Calculated properties

At the LDA against the same structure relaxed again level, rock-salt ZrN (space group Fm-3m) (compare: structure) shows a total energy in the local density approximation minus that of the lower structure in the attempt's report of 2 meV per atom.
At the LDA against the same structure relaxed again level, delta-HfN (compare: structure) shows a total energy in the local density approximation minus that of the lower structure in the attempt's report of 16 meV per atom.